Relaxed structures from a DFT study of Al on Si's site next to B on Si's site in Si2N2O (Cmc21)

They can include metastable forms and reference structures, such as a clean host or a free molecule. Learned potentials proposed many of the starting structures, and made any amorphous part.

A periodic cell (AlBN64O32Si62, charge +1, net moment 3 μB), relaxed in HSE06:
160
Lattice="-4.4433 -8.2584 -9.7141 4.4433 8.2584 -9.7141 13.33 2.7528 0" pbc="T T T"
N 1.959 -0.681 -17.765
N 6.397 2.087 -17.761
N 11.389 2.068 -17.759
O 8.889 1.154 -17.215
O 13.34 3.889 -17.247
Si 1.584 0.83 -17.023
Si 7.311 0.837 -16.997
Si 10.463 0.837 -16.991
Si 11.77 3.572 -16.999
N 2.508 -2.052 -15.331
N 1.953 0.68 -15.35
N 6.914 0.678 -15.331
N 10.868 0.681 -15.325
N 2.47 3.423 -15.315
N 6.408 3.427 -15.328
N 11.407 3.42 -15.324
O 8.892 -1.125 -14.839
O 4.42 1.623 -14.785
O 0.028 -1.167 -14.691
O 8.914 4.358 -14.735
Si 1.589 -0.802 -14.605
Si 7.319 -0.825 -14.58
Si 10.461 -0.819 -14.569
Si 2.839 1.918 -14.551
Si 6 1.921 -14.567
Si 11.767 1.922 -14.541
Si 7.328 4.652 -14.54
Si 10.505 4.666 -14.544
N 2.456 -3.394 -12.931
N 6.404 -3.447 -12.9
N 6.97 -0.688 -12.902
N 10.826 -0.669 -12.898
N 2.036 -0.556 -12.871
N 2.41 1.985 -12.879
N 6.379 2.063 -12.898
N 11.401 2.077 -12.874
N 6.897 4.816 -12.889
N 10.979 4.826 -12.895
N 15.254 7.551 -12.894
O 4.479 -1.585 -12.501
O -0.009 -4.341 -12.378
O 8.878 1.174 -12.426
O 4.398 3.826 -12.392
O 8.913 6.555 -12.408
O 13.494 3.76 -12.293
Si 6.046 -1.931 -12.163
Si 7.319 0.83 -12.154
B 1.586 0.889 -12.185
Si 2.819 3.525 -12.158
Si -1.583 -4.658 -12.13
Si 1.561 -4.66 -12.146
Si 2.955 -1.953 -12.147
Si 10.44 0.844 -12.141
Si 5.981 3.564 -12.142
Si 11.886 3.564 -12.112
Si 7.332 6.313 -12.139
Si 10.499 6.313 -12.144
N 1.976 0.747 -10.649
N -1.962 -4.811 -10.464
N 1.955 -4.815 -10.479
N 6.968 -4.824 -10.473
N 2.628 -2.105 -10.513
N 6.352 -2.076 -10.478
N 6.934 0.673 -10.48
N 10.732 0.686 -10.46
N 6.367 3.43 -10.468
N 11.404 3.439 -10.46
N 2.475 3.456 -10.469
N 6.956 6.182 -10.469
N 10.837 6.189 -10.466
N 11.377 8.949 -10.473
N 15.278 8.949 -10.471
O 0 -6.629 -9.961
O 4.424 1.574 -9.963
O 4.455 7.098 -9.957
O 13.323 7.124 -9.954
O 4.469 -3.985 -9.894
O -0.114 -1.25 -9.911
O 8.855 -1.198 -9.943
O 8.889 4.341 -9.947
Al 1.517 -0.888 -9.804
Si -1.573 -6.32 -9.717
Si 1.572 -6.323 -9.72
Si 2.907 -3.599 -9.726
Si 6.032 -3.598 -9.712
Si 7.292 -0.839 -9.72
Si 10.42 -0.834 -9.707
Si 6.014 1.914 -9.723
Si 11.686 1.905 -9.705
Si 2.88 1.979 -9.744
Si 7.316 4.668 -9.717
Si 10.465 4.675 -9.72
Si 6.027 7.427 -9.722
Si 11.748 7.441 -9.715
Si 14.887 7.457 -9.711
Si 16.216 10.182 -9.717
N 2.465 -3.412 -8.052
N 2.46 2.063 -8.069
N 6.376 2.065 -8.051
N -1.943 -6.18 -8.045
N 6.413 -3.435 -8.04
N 6.915 -0.679 -8.049
N 10.812 -0.687 -8.034
N 2.027 -0.642 -7.992
N 11.308 2.075 -8.036
N 6.932 4.825 -8.044
N 10.848 4.833 -8.045
N 11.381 7.589 -8.042
N 15.272 7.579 -8.039
O -0.011 -4.35 -7.497
O 4.453 -1.612 -7.536
O 8.859 1.133 -7.504
O 13.317 3.805 -7.538
O 4.433 3.875 -7.546
O 8.896 6.646 -7.529
Si -1.587 -4.675 -7.274
Si 1.559 -4.679 -7.278
Si 6.04 -1.936 -7.281
Si 7.29 0.822 -7.285
Si 10.43 0.816 -7.272
Si 2.864 3.591 -7.285
Si 6.012 3.577 -7.299
Si 11.716 3.561 -7.287
Si 7.325 6.337 -7.3
Si 10.469 6.337 -7.286
Si 2.921 -1.978 -7.238
Si 1.548 0.882 -7.224
N 2.509 -2.084 -5.592
N 6.394 -2.081 -5.609
N 1.941 0.699 -5.578
N 6.909 0.679 -5.616
N 10.838 0.672 -5.606
N 2.484 3.43 -5.619
N 6.385 3.441 -5.627
N 11.38 3.426 -5.609
N 10.845 6.181 -5.614
O 0.015 -1.147 -5.101
O 8.87 -1.132 -5.106
O 4.439 1.619 -5.091
O 8.884 4.364 -5.088
Si 7.301 -0.821 -4.854
Si 10.441 -0.832 -4.854
Si 6.013 1.934 -4.858
Si 11.763 1.914 -4.857
Si 7.31 4.682 -4.88
Si 10.463 4.674 -4.858
Si 1.583 -0.83 -4.833
Si 2.875 1.943 -4.831
N 1.988 -0.679 -3.176
N 6.926 -0.664 -3.184
N 2.497 2.087 -3.169
N 6.402 2.097 -3.19
N 11.392 2.055 -3.185
O 8.888 1.149 -2.67
O 13.345 3.877 -2.688
Si 1.587 0.829 -2.422
Si 7.312 0.841 -2.43
Si 10.457 0.817 -2.431
Si 11.774 3.566 -2.434
N 1.955 0.683 -0.752

A periodic cell (AlBN64O32Si62, net moment 2 μB), relaxed in HSE06:
160
Lattice="-4.4433 -8.2584 -9.7141 4.4433 8.2584 -9.7141 13.33 2.7528 0" pbc="T T T"
N 1.953 -0.69 -17.771
N 6.38 2.083 -17.756
N 11.371 2.064 -17.759
O 13.325 3.886 -17.273
O 8.869 1.163 -17.205
Si 1.563 0.814 -17.029
Si 7.294 0.836 -16.991
Si 10.444 0.836 -16.981
Si 11.757 3.571 -17.008
N 1.938 0.664 -15.364
N 2.502 -2.056 -15.315
N 6.893 0.674 -15.328
N 10.843 0.691 -15.313
N 2.453 3.417 -15.307
N 6.409 3.425 -15.321
N 11.411 3.43 -15.331
O 0.02 -1.158 -14.788
O 8.88 -1.119 -14.818
O 8.927 4.35 -14.778
O 4.415 1.614 -14.699
Si 7.304 -0.826 -14.571
Si 10.455 -0.82 -14.569
Si 2.826 1.894 -14.598
Si 11.78 1.925 -14.562
Si 7.347 4.665 -14.563
Si 10.505 4.675 -14.558
Si 1.584 -0.811 -14.54
Si 6.012 1.928 -14.543
N 2.473 -3.402 -12.903
N 6.403 -3.436 -12.897
N 6.952 -0.685 -12.894
N 10.841 -0.674 -12.901
N 1.972 -0.607 -12.864
N 2.363 1.91 -12.889
N 6.45 2.067 -12.896
N 11.434 2.084 -12.885
N 6.995 4.817 -12.893
N 10.975 4.833 -12.905
N 15.155 7.609 -12.932
O 4.513 3.855 -12.459
O -0.01 -4.346 -12.371
O 4.453 -1.61 -12.376
O 8.918 1.147 -12.372
O 8.938 6.615 -12.399
O 13.505 3.819 -12.268
Si 2.871 -1.89 -12.157
B 1.569 0.723 -12.201
Si 6.046 3.58 -12.154
Si 10.518 6.328 -12.151
Si -1.581 -4.677 -12.143
Si 1.564 -4.659 -12.147
Si 6.028 -1.929 -12.14
Si 7.346 0.822 -12.14
Si 10.492 0.842 -12.144
Al 2.865 3.615 -12.123
Si 11.899 3.581 -12.127
Si 7.361 6.322 -12.144
N 1.996 0.646 -10.599
N -1.964 -4.825 -10.474
N 1.948 -4.809 -10.475
N 6.943 -4.832 -10.47
N 2.507 -2.06 -10.475
N 6.401 -2.078 -10.468
N 6.942 0.676 -10.471
N 10.851 0.683 -10.468
N 6.401 3.428 -10.468
N 11.415 3.45 -10.472
N 6.964 6.181 -10.474
N 10.847 6.191 -10.471
N 11.346 8.948 -10.472
N 15.279 8.928 -10.474
N 2.448 3.418 -10.37
O -0.011 -6.627 -9.953
O -0.007 -1.113 -9.955
O 4.43 1.568 -9.981
O 4.448 7.101 -9.955
O 4.449 -3.894 -9.949
O 8.886 -1.137 -9.949
O 8.9 4.35 -9.941
O 13.307 7.15 -9.94
Si -1.585 -6.329 -9.716
Si 1.56 -6.318 -9.714
Si 2.881 -3.584 -9.713
Si 6.027 -3.586 -9.714
Si 1.557 -0.872 -9.716
Si 7.313 -0.829 -9.71
Si 10.459 -0.824 -9.713
Si 6.015 1.92 -9.727
Si 11.741 1.941 -9.712
Si 2.886 1.96 -9.697
Si 7.324 4.67 -9.711
Si 10.474 4.683 -9.72
Si 6.023 7.417 -9.727
Si 11.737 7.45 -9.709
Si 14.881 7.436 -9.688
Si 16.2 10.168 -9.719
N 1.953 -0.683 -8.06
N -1.958 -6.184 -8.042
N 2.479 -3.431 -8.048
N 6.393 -3.437 -8.04
N 6.927 -0.68 -8.041
N 10.834 -0.679 -8.041
N 2.495 2.039 -8.027
N 6.371 2.071 -8.05
N 11.365 2.081 -8.048
N 6.927 4.825 -8.04
N 10.846 4.833 -8.044
N 11.361 7.59 -8.038
N 15.245 7.581 -8.011
O -0.014 -4.363 -7.481
O 4.441 -1.616 -7.535
O 8.873 1.149 -7.534
O 4.421 3.889 -7.53
O 13.33 3.878 -7.53
O 8.883 6.641 -7.52
Si -1.593 -4.681 -7.269
Si 1.565 -4.675 -7.273
Si 2.873 -1.932 -7.286
Si 6.015 -1.93 -7.283
Si 1.568 0.809 -7.27
Si 7.3 0.832 -7.29
Si 10.448 0.832 -7.294
Si 2.846 3.577 -7.285
Si 5.999 3.583 -7.292
Si 11.751 3.582 -7.283
Si 7.309 6.333 -7.28
Si 10.457 6.334 -7.282
N 2.504 -2.087 -5.615
N 6.384 -2.068 -5.61
N 1.949 0.662 -5.606
N 6.915 0.696 -5.62
N 10.842 0.686 -5.636
N 2.471 3.426 -5.614
N 6.381 3.447 -5.618
N 11.383 3.43 -5.612
N 10.835 6.18 -5.61
O 8.861 -1.124 -5.191
O 0.006 -1.153 -5.079
O 4.431 1.618 -5.104
O 8.883 4.356 -5.081
Si 7.306 -0.811 -4.872
Si 10.421 -0.804 -4.866
Si 2.859 1.923 -4.856
Si 6.001 1.94 -4.861
Si 11.757 1.917 -4.854
Si 7.309 4.687 -4.858
Si 10.46 4.672 -4.852
Si 1.582 -0.848 -4.844
N 1.988 -0.69 -3.181
N 6.965 -0.659 -3.191
N 2.488 2.072 -3.185
N 6.372 2.091 -3.19
N 11.368 2.069 -3.187
O 13.336 3.869 -2.674
O 8.858 1.246 -2.616
Si 1.581 0.815 -2.43
Si 10.42 0.831 -2.435
Si 7.302 0.856 -2.425
Si 11.759 3.568 -2.43
N 1.952 0.675 -0.757

A periodic cell (AlBN64O32Si62, charge -1, net moment 1 μB), relaxed in HSE06:
160
Lattice="-4.4433 -8.2584 -9.7141 4.4433 8.2584 -9.7141 13.33 2.7528 0" pbc="T T T"
N 1.977 -0.684 -17.755
N 6.374 2.069 -17.762
N 11.367 2.063 -17.752
O 8.862 1.15 -17.273
O 13.336 3.865 -17.261
Si 1.588 0.822 -16.982
Si 7.295 0.824 -17.007
Si 10.428 0.827 -17.002
Si 11.768 3.565 -16.993
N 2.622 -2.127 -15.375
N 1.94 0.73 -15.334
N 6.916 0.669 -15.334
N 10.733 0.674 -15.323
N 6.416 3.432 -15.347
N 11.375 3.415 -15.327
N 2.504 3.462 -15.321
O 4.438 1.643 -14.808
O 8.903 4.372 -14.778
O -0.096 -1.27 -14.734
O 8.823 -1.184 -14.745
Al 1.567 -0.904 -14.582
Si 7.243 -0.845 -14.556
Si 10.401 -0.838 -14.56
Si 2.851 1.929 -14.591
Si 6.012 1.932 -14.583
Si 11.71 1.885 -14.564
Si 7.323 4.676 -14.577
Si 10.485 4.673 -14.568
N 6.381 -3.422 -12.886
N 6.794 -0.682 -12.901
N 10.815 -0.686 -12.896
N 2.497 2.046 -12.892
N 6.387 2.079 -12.911
N 11.281 2.076 -12.9
N 6.927 4.827 -12.909
N 10.899 4.835 -12.902
N 15.283 7.573 -12.895
N 2.476 -3.331 -12.85
N 2.089 -0.771 -12.76
O -0.012 -4.363 -12.374
O 8.831 1.065 -12.371
O 13.362 3.729 -12.402
O 4.439 3.893 -12.373
O 8.9 6.617 -12.388
O 4.291 -1.689 -12.335
Si -1.581 -4.675 -12.145
Si 1.582 -4.61 -12.145
B 2.888 -2.009 -12.084
Si 5.867 -1.936 -12.128
Si 1.614 0.803 -12.095
Si 7.248 0.801 -12.144
Si 10.414 0.812 -12.134
Si 11.761 3.545 -12.15
Si 2.869 3.568 -12.139
Si 6.016 3.579 -12.149
Si 7.32 6.329 -12.148
Si 10.48 6.333 -12.145
N 2.519 -2.084 -10.561
N -1.972 -4.824 -10.475
N 1.943 -4.819 -10.474
N 6.945 -4.823 -10.463
N 6.346 -2.071 -10.463
N 6.9 0.675 -10.466
N 10.822 0.681 -10.465
N 2.486 3.435 -10.468
N 6.405 3.427 -10.483
N 11.403 3.427 -10.472
N 6.941 6.183 -10.48
N 10.852 6.183 -10.474
N 11.368 8.944 -10.473
N 15.291 8.941 -10.47
N 1.94 0.7 -10.427
O -0.011 -6.64 -9.963
O 0.02 -1.159 -9.961
O 8.863 -1.141 -9.953
O 8.902 4.357 -9.97
O 13.331 7.129 -9.965
O 4.447 -3.939 -9.931
O 4.439 1.634 -9.944
O 4.451 7.11 -9.938
Si 2.874 -3.558 -9.76
Si 1.618 -0.868 -9.755
Si -1.584 -6.328 -9.716
Si 1.562 -6.319 -9.725
Si 6.009 -3.586 -9.704
Si 7.283 -0.834 -9.718
Si 10.439 -0.829 -9.712
Si 2.869 1.937 -9.693
Si 6.013 1.936 -9.703
Si 11.778 1.913 -9.718
Si 7.324 4.673 -9.727
Si 10.476 4.671 -9.722
Si 6.028 7.428 -9.703
Si 11.757 7.439 -9.718
Si 14.904 7.438 -9.714
Si 16.208 10.185 -9.706
N 2.49 -3.427 -8.071
N 1.977 -0.691 -8.067
N 6.937 4.814 -8.071
N 10.861 4.812 -8.052
N -1.959 -6.175 -8.05
N 6.411 -3.437 -8.036
N 6.933 -0.676 -8.038
N 10.827 -0.678 -8.041
N 2.502 2.081 -8.026
N 6.389 2.083 -8.032
N 11.391 2.066 -8.044
N 11.39 7.568 -8.044
N 15.271 7.578 -8.041
O 8.911 6.629 -7.639
O -0.001 -4.351 -7.523
O 4.456 -1.624 -7.511
O 8.884 1.15 -7.517
O 4.442 3.907 -7.492
O 13.348 3.879 -7.531
Si -1.575 -4.675 -7.285
Si 1.576 -4.67 -7.305
Si 2.879 -1.936 -7.3
Si 6.03 -1.932 -7.281
Si 1.592 0.811 -7.301
Si 7.307 0.835 -7.281
Si 10.459 0.832 -7.286
Si 2.867 3.592 -7.269
Si 6.026 3.6 -7.262
Si 11.775 3.572 -7.286
Si 7.35 6.31 -7.299
Si 10.461 6.317 -7.306
N 2.497 -2.08 -5.624
N 6.413 -2.075 -5.61
N 1.965 0.67 -5.625
N 6.924 0.689 -5.61
N 10.839 0.694 -5.612
N 2.453 3.435 -5.607
N 11.406 3.44 -5.611
N 6.405 3.452 -5.592
N 10.786 6.17 -5.623
O 0.009 -1.15 -5.086
O 8.888 -1.122 -5.086
O 4.441 1.635 -5.086
O 8.9 4.249 -5.02
Si 1.585 -0.832 -4.863
Si 7.312 -0.813 -4.854
Si 10.465 -0.813 -4.857
Si 2.863 1.93 -4.857
Si 11.766 1.932 -4.853
Si 6.02 1.954 -4.848
Si 7.345 4.704 -4.803
Si 10.448 4.658 -4.842
N 1.967 -0.679 -3.192
N 6.927 -0.659 -3.185
N 2.481 2.073 -3.187
N 6.408 2.114 -3.181
N 11.378 2.078 -3.183
O 8.889 1.139 -2.655
O 13.327 3.885 -2.671
Si 1.571 0.824 -2.429
Si 10.463 0.829 -2.425
Si 7.307 0.854 -2.428
Si 11.748 3.594 -2.423
N 1.95 0.676 -0.76

A periodic cell (AlBN64O32Si62, charge +1, net moment 3 μB), relaxed in DD-r2SCAN (31.1% exact exchange):
160
Lattice="-4.4162 -8.2106 -9.6588 4.4162 8.2106 -9.6588 13.2486 2.7369 0" pbc="T T T"
N 1.939 -0.677 -17.66
N 6.347 2.072 -17.657
N 11.322 2.059 -17.655
O 13.257 3.873 -17.15
O 8.831 1.154 -17.119
Si 1.572 0.829 -16.925
Si 7.264 0.834 -16.9
Si 10.395 0.837 -16.895
Si 11.697 3.556 -16.901
N 1.933 0.68 -15.258
N 2.495 -2.04 -15.244
N 6.874 0.678 -15.241
N 10.792 0.682 -15.236
N 2.458 3.408 -15.226
N 6.361 3.41 -15.237
N 11.341 3.405 -15.234
O 8.835 -1.119 -14.758
O 4.389 1.613 -14.708
O 8.857 4.331 -14.654
O 0.024 -1.162 -14.607
Si 1.573 -0.799 -14.531
Si 7.273 -0.819 -14.497
Si 10.393 -0.812 -14.486
Si 2.819 1.911 -14.464
Si 5.958 1.91 -14.484
Si 11.691 1.912 -14.457
Si 7.281 4.624 -14.454
Si 10.437 4.641 -14.461
N 2.448 -3.381 -12.855
N 6.357 -3.426 -12.825
N 6.93 -0.684 -12.826
N 10.751 -0.665 -12.822
N 2.019 -0.563 -12.798
N 2.404 1.98 -12.802
N 6.328 2.051 -12.821
N 11.332 2.065 -12.798
N 6.857 4.787 -12.812
N 10.904 4.798 -12.82
N 15.151 7.512 -12.818
O 4.45 -1.569 -12.436
O 8.819 1.173 -12.361
O -0.011 -4.311 -12.31
O 4.367 3.815 -12.326
O 8.856 6.522 -12.341
O 13.408 3.743 -12.229
Si -1.574 -4.627 -12.06
Si 1.548 -4.635 -12.075
Si 2.943 -1.954 -12.073
Si 6.006 -1.916 -12.094
Si 7.271 0.828 -12.085
Si 10.37 0.842 -12.072
B 1.571 0.904 -12.117
Si 2.798 3.51 -12.089
Si 5.937 3.547 -12.072
Si 7.286 6.279 -12.068
Si 10.432 6.279 -12.075
Si 11.812 3.546 -12.043
N 1.955 0.748 -10.578
N -1.947 -4.778 -10.402
N 1.935 -4.785 -10.416
N 6.932 -4.79 -10.411
N 2.621 -2.092 -10.449
N 6.302 -2.06 -10.416
N 6.895 0.673 -10.419
N 10.654 0.687 -10.398
N 2.465 3.443 -10.407
N 6.319 3.414 -10.406
N 11.338 3.423 -10.399
N 6.917 6.151 -10.406
N 10.764 6.157 -10.404
N 11.31 8.9 -10.411
N 15.176 8.904 -10.409
O -0.004 -6.592 -9.91
O -0.118 -1.245 -9.866
O 8.797 -1.194 -9.889
O 4.395 1.561 -9.912
O 8.832 4.315 -9.895
O 4.426 7.055 -9.902
O 13.24 7.082 -9.901
O 4.441 -3.968 -9.843
Al 1.502 -0.892 -9.754
Si -1.565 -6.282 -9.661
Si 1.558 -6.288 -9.664
Si 2.889 -3.582 -9.667
Si 5.993 -3.576 -9.657
Si 7.245 -0.833 -9.664
Si 10.351 -0.828 -9.651
Si 5.974 1.904 -9.668
Si 11.611 1.895 -9.651
Si 2.867 1.977 -9.683
Si 7.27 4.641 -9.663
Si 10.397 4.649 -9.665
Si 5.987 7.385 -9.665
Si 11.676 7.398 -9.659
Si 14.793 7.417 -9.656
Si 16.115 10.125 -9.661
N -1.927 -6.144 -7.996
N 2.458 -3.399 -8.002
N 6.365 -3.414 -7.992
N 6.876 -0.675 -8.002
N 10.738 -0.683 -7.986
N 2.453 2.053 -8.018
N 6.328 2.053 -8.004
N 11.244 2.062 -7.988
N 6.894 4.796 -7.997
N 10.774 4.804 -7.997
N 11.316 7.544 -7.994
N 15.17 7.538 -7.991
N 2.002 -0.641 -7.942
O -0.012 -4.318 -7.457
O 4.422 -1.59 -7.498
O 8.803 1.132 -7.465
O 13.234 3.788 -7.498
O 4.404 3.861 -7.505
O 8.84 6.612 -7.49
Si 5.972 3.559 -7.258
Si 7.28 6.302 -7.26
Si 1.546 -4.651 -7.236
Si -1.578 -4.645 -7.232
Si 2.907 -1.976 -7.192
Si 5.997 -1.921 -7.239
Si 7.244 0.82 -7.243
Si 10.363 0.814 -7.23
Si 1.536 0.891 -7.179
Si 11.643 3.542 -7.246
Si 2.845 3.577 -7.242
Si 10.403 6.302 -7.245
N 2.496 -2.07 -5.557
N 6.345 -2.065 -5.575
N 6.87 0.679 -5.583
N 10.764 0.672 -5.573
N 2.472 3.415 -5.585
N 6.339 3.423 -5.593
N 11.314 3.41 -5.577
N 10.771 6.149 -5.58
N 1.924 0.698 -5.545
O 0.013 -1.139 -5.077
O 8.813 -1.126 -5.082
O 4.409 1.609 -5.067
O 8.828 4.338 -5.064
Si 7.265 4.653 -4.853
Si 1.571 -0.824 -4.804
Si 7.254 -0.816 -4.826
Si 10.374 -0.825 -4.825
Si 2.858 1.934 -4.802
Si 5.973 1.923 -4.83
Si 11.69 1.905 -4.829
Si 10.397 4.648 -4.83
N 1.969 -0.675 -3.155
N 6.888 -0.661 -3.164
N 11.326 2.045 -3.165
N 6.352 2.082 -3.17
N 2.486 2.076 -3.148
O 8.83 1.151 -2.657
O 13.262 3.861 -2.678
Si 1.574 0.827 -2.408
Si 7.266 0.838 -2.416
Si 10.39 0.818 -2.417
Si 11.702 3.549 -2.42
N 1.934 0.684 -0.745

A periodic cell (AlBN64O32Si62, net moment 2 μB), relaxed in DD-r2SCAN (31.1% exact exchange):
160
Lattice="-4.4162 -8.2106 -9.6588 4.4162 8.2106 -9.6588 13.2486 2.7369 0" pbc="T T T"
N 1.939 -0.688 -17.668
N 6.337 2.068 -17.653
N 11.309 2.051 -17.656
O 13.247 3.866 -17.179
O 8.817 1.16 -17.111
Si 1.555 0.809 -16.931
Si 7.253 0.831 -16.895
Si 10.381 0.833 -16.885
Si 11.689 3.551 -16.911
N 1.924 0.662 -15.273
N 2.495 -2.045 -15.227
N 6.859 0.671 -15.239
N 10.772 0.69 -15.224
N 2.445 3.4 -15.22
N 6.368 3.407 -15.233
N 11.35 3.413 -15.242
O 0.021 -1.155 -14.713
O 8.828 -1.116 -14.737
O 8.875 4.321 -14.698
O 4.393 1.602 -14.618
Si 1.575 -0.81 -14.457
Si 7.263 -0.823 -14.488
Si 10.392 -0.815 -14.486
Si 2.815 1.884 -14.521
Si 5.978 1.916 -14.461
Si 11.711 1.913 -14.481
Si 7.307 4.636 -14.48
Si 10.443 4.647 -14.476
N 15.055 7.565 -12.856
N 2.469 -3.388 -12.828
N 6.362 -3.418 -12.822
N 6.918 -0.683 -12.819
N 10.773 -0.672 -12.825
N 1.955 -0.612 -12.791
N 2.361 1.902 -12.815
N 6.409 2.053 -12.821
N 11.374 2.069 -12.81
N 6.961 4.787 -12.818
N 10.906 4.804 -12.83
O 4.488 3.833 -12.4
O -0.007 -4.318 -12.304
O 4.429 -1.599 -12.31
O 8.867 1.143 -12.306
O 8.887 6.58 -12.333
O 13.425 3.803 -12.206
Si -1.567 -4.65 -12.074
Si 1.556 -4.632 -12.078
Si 2.857 -1.882 -12.089
Si 5.994 -1.917 -12.072
B 1.558 0.714 -12.138
Si 7.306 0.817 -12.071
Si 10.431 0.838 -12.075
Al 2.852 3.605 -12.051
Si 6.011 3.559 -12.086
Si 11.83 3.561 -12.059
Si 7.32 6.285 -12.075
Si 10.456 6.292 -12.082
N 1.98 0.642 -10.53
N -1.944 -4.795 -10.412
N 1.934 -4.782 -10.413
N 6.911 -4.801 -10.409
N 6.359 -2.063 -10.407
N 2.504 -2.048 -10.413
N 6.908 0.674 -10.41
N 10.783 0.681 -10.408
N 6.355 3.41 -10.408
N 11.354 3.432 -10.411
N 6.929 6.147 -10.413
N 10.778 6.156 -10.41
N 11.285 8.897 -10.411
N 15.18 8.882 -10.412
N 2.451 3.408 -10.306
O -0.009 -6.592 -9.901
O 4.427 -3.878 -9.895
O -0.003 -1.108 -9.901
O 8.835 -1.132 -9.897
O 4.405 1.549 -9.93
O 8.848 4.32 -9.889
O 4.423 7.056 -9.901
O 13.23 7.104 -9.887
Si -1.572 -6.293 -9.66
Si 1.552 -6.284 -9.659
Si 2.869 -3.566 -9.659
Si 5.993 -3.566 -9.659
Si 1.55 -0.879 -9.656
Si 7.272 -0.825 -9.655
Si 10.397 -0.82 -9.659
Si 5.978 1.907 -9.673
Si 11.673 1.929 -9.658
Si 7.282 4.641 -9.656
Si 10.411 4.655 -9.666
Si 5.988 7.372 -9.671
Si 11.67 7.405 -9.654
Si 16.105 10.109 -9.664
Si 2.877 1.958 -9.638
Si 14.794 7.394 -9.633
N -1.938 -6.151 -7.995
N 2.473 -3.414 -8.001
N 6.353 -3.419 -7.993
N 1.939 -0.684 -8.01
N 6.893 -0.678 -7.994
N 10.764 -0.677 -7.995
N 2.486 2.027 -7.98
N 6.327 2.056 -8.003
N 11.304 2.066 -8.001
N 6.892 4.794 -7.994
N 10.778 4.802 -7.998
N 11.301 7.544 -7.991
N 15.148 7.537 -7.963
O 4.417 -1.604 -7.496
O 8.821 1.146 -7.495
O 4.396 3.869 -7.49
O 13.252 3.857 -7.494
O 8.831 6.604 -7.482
O -0.011 -4.333 -7.442
Si 10.385 0.829 -7.253
Si 5.963 3.562 -7.251
Si -1.58 -4.652 -7.229
Si 1.557 -4.648 -7.231
Si 2.861 -1.922 -7.243
Si 5.981 -1.919 -7.242
Si 1.561 0.805 -7.229
Si 7.258 0.828 -7.249
Si 2.831 3.56 -7.242
Si 11.683 3.562 -7.243
Si 7.268 6.296 -7.239
Si 10.395 6.298 -7.241
N 2.498 -2.073 -5.581
N 6.343 -2.054 -5.577
N 1.934 0.66 -5.573
N 6.88 0.693 -5.587
N 10.774 0.684 -5.603
N 2.463 3.409 -5.579
N 6.34 3.428 -5.585
N 11.323 3.413 -5.58
N 10.766 6.146 -5.577
O 8.81 -1.12 -5.167
O 0.009 -1.149 -5.054
O 4.405 1.606 -5.08
O 8.832 4.327 -5.058
Si 1.575 -0.844 -4.817
Si 7.265 -0.806 -4.845
Si 10.358 -0.799 -4.838
Si 2.844 1.911 -4.829
Si 5.965 1.928 -4.834
Si 11.69 1.905 -4.826
Si 10.398 4.643 -4.825
Si 7.269 4.657 -4.831
N 1.974 -0.688 -3.162
N 6.932 -0.657 -3.171
N 2.482 2.058 -3.165
N 6.327 2.075 -3.17
N 11.307 2.056 -3.168
O 13.259 3.849 -2.664
O 8.805 1.246 -2.605
Si 1.574 0.811 -2.416
Si 10.356 0.83 -2.42
Si 7.26 0.852 -2.411
Si 11.692 3.548 -2.417
N 1.937 0.672 -0.751
